At the r2SCAN+rVV10 level, the reaction Si(nPr)(OMe)3 → Si(nPr)(OMe)2* + OMe* (Si(nPr)(OMe)3 = trimethoxy(propyl)silane) on amorphous Ta2O5 with 4.7 OH per nm² (1.27 nm² cell) (remark: one patch of a glass that a learned potential made; the slab has a lower form) shows a q_Bader of the reacting Ta atom at the transition state of 3.04 e and a q_Bader of the reacting Si atom at the transition state of 3.21 e.
According to r2SCAN+rVV10, the reaction O-Ta(NMe2)4* + H2O → O-Ta(NMe2)3(OH)* + HNMe2 (co-reactant's ligand exchange; following O-H* + Ta(NMe2)5 → O-Ta(NMe2)4* + HNMe2; the grafted Ta is bonded to one O of the surface) on α-cristobalite SiO2(101) with 4.9 single Si-OH groups per nm² (1.63 nm² surface cell) has a Bader charge of reacting Ta (TS) of 2.79 e, a Bader charge of reacting N (TS) of -1.23 e, a Bader charge of reacting O (TS) of -1.27 e and a Bader charge of reacting H (TS) of 0.58 e.